crystal, symmetry, functional, vibrational free energy F_vib at T = 50 K [meV/atom], vibrational free energy F_vib at T = 100 K [meV/atom], vibrational free energy F_vib at T = 200 K [meV/atom], vibrational free energy F_vib at T = 298 K [meV/atom], vibrational free energy F_vib at T = 600 K [meV/atom], vibrational free energy F_vib at T = 1000 K [meV/atom]
defect chalcopyrite CdGa2Se4, "I-4, no. 82", r²SCAN+rVV10, 27, 22, 0.0, -34, -180, -434
orthorhombic CaZnOS, "Cmc2_1, no. 36", DFT-r2SCAN, 47, 45, 32, 10, -97, -298
Cs2MgH4, Pnma, DFT-r2SCAN, 85, 80, 63, 38, -69, -262
monoclinic CsCu2ICl2, "P2_1/m, no. 11", r²SCAN+rVV10, 18, 10, -22, -64, -240, -533
hexagonal La3NiInS7, "P6_3, no. 173", DFT-r2SCAN, 33, 29, 10, -20, -153, -388
tetragonal MoO2, -, r²SCAN+U, 69, 68, 62, 48, -28, -185
monoclinic Ba3Se4I2, "C2/c, no. 15", r²SCAN+rVV10, 16, 8, -24, -68, -248, -545
C15 CaNi2, Fd-3m, DFT-r2SCAN, 32, 29, 12, -16, -144, -373
Li2O2, P42/mnm, DFT-r2SCAN, 77, 76, 69, 56, -18, -170
monoclinic Mg4ZnO5, "C2/m, no. 12", DFT-r2SCAN, 70, 69, 64, 51, -22, -175
tetragonal Hf2ZrNi4Sb4, "I-42m, no. 121", DFT-r2SCAN, 31, 27, 9, -20, -151, -386
monoclinic C16H10ClN3O2Zn, "P2_1/m, no. 11", r²SCAN+rVV10, 193, 192, 186, 177, 129, 27
VP2O7, Fdd2, r²SCAN+U, 99, 98, 90, 77, 7, -137
Li2CeBr6, P-31m, r²SCAN+rVV10, 22, 15, -12, -51, -213, -489
orthorhombic Y2ZnS4, "Pnma, no. 62", DFT-r2SCAN, 36, 33, 16, -11, -136, -361
sillenite-type Bi12GeO20, -, DFT-r2SCAN, 50, 46, 29, 4, -112, -323
orthorhombic RbSr4(BO3)3, "Ama2, no. 40", DFT-r2SCAN, 80, 78, 67, 49, -41, -212
monoclinic Ba2LaPaO6, "P2_1/c, no. 14", DFT-r2SCAN, 43, 40, 23, -2, -122, -338
rhombohedral Mg2InTaO6, "R3, no. 146", DFT-r2SCAN, 69, 68, 61, 46, -34, -195
hexagonal YZn3N3, "P6_3/mmc, no. 194", DFT-r2SCAN, 56, 54, 42, 22, -77, -264
C15 Laves phase BaPd2, -, DFT-r2SCAN, 18, 10, -19, -59, -229, -515
tetragonal CsPb2Cl5, I4/mcm, r²SCAN+rVV10, 19, 11, -19, -60, -232, -519
orthorhombic CoPdPt2O6, "Cmmm, no. 65", r²SCAN+U, 74, 72, 64, 50, -30, -189
Y2CuZnAs2O2, P-4m2, DFT-r2SCAN, 40, 37, 20, -7, -130, -352